DFT results

nitrogen-on-oxygen substitutional defect in amorphous indium-gallium-zinc oxide (In:Ga:Zn molar ratio of 10:1:1), O site, originally CN = 4 with r(O–In) = 2.11, 2.18, 2.20, 2.44 Å / DFT-r2SCAN (remark: a learned potential made the glass; not checked against measurements, and a related check on crystals missed; a single hole may be bound too weakly; one site in one model) / effective electron correlation energy (U): -0.44 eV
P substituting for Ru at the Σ3 (111)[1-10] symmetric tilt grain boundary in CsCl-type RuAl, 3.24 solute atoms per nm² / LAK + Landauer transport (remark: the same calculation in r2SCAN missed its lab check on pure metals' clean boundaries; may not be converged) / impurity-induced excess boundary resistance (resistance × area): 0.64 fΩ m² / RA product: 2.17 fΩ m² / mean electron reflectivity: 75.1 % / conductance per area from the Landauer formula: 0.3459 ×10¹⁵ S/m²
pristine Mo(110), adsorbed product of the step Me* → CH2* + H* (earlier: Me is adsorbed alone), adsorbed at a surface density of 0.89 × 10¹⁴ per cm² / r²SCAN on r²SCAN+rVV10 geometries (remark: the product may have lower forms) / WF after adsorption: 4.45 eV
α-cristobalite SiO₂(101) slab terminated with OCH₃ at 4.9 groups/nm², reaction OMe* + BuSH → SBu* + MeOH (BuSH = butanethiol), 1.63 nm² surface unit cell, gas-phase pressure of 10 Pa / transition-state theory on r²SCAN+rVV10 (remark: this method missed its lab check on sticking probabilities) / activation energy of the reaction from the adsorbed state, from the local Arrhenius slope at 250 °C: 1.96 eV / log10 of the first-order pre-exponential factor for reaction of the adsorbed species in s⁻¹ at 250 °C: 11.2 / base-10 logarithm of the unimolecular rate constant from the adsorbed state in s⁻¹ at 250 °C: -7.8 / log10 of the reverse rate constant in s⁻¹ at 250 °C: -2.7 / log10 of the reactive sticking coefficient at 250 °C: -21.0